aluminum substituted on a Ti site at the CSL interface between C54-type TiSi₂(001) and Si-terminated 3C-SiC(111), solute density one per 0.59 nm², 3:7 coincidence cell, 10.7° rotation, SiC strained by 1.6% and 1%, cell setting with a shortest and c longest
functional: r2SCAN meta-GGA
remark: not checked against measurements; an idealized interface, with no sites tried inside the SiC; includes a transfer of charge that parted faces wouldn't have
energy change on moving a substitutional solute atom from bulk TiSi₂ to the SiC fracture surface: -2.60 eV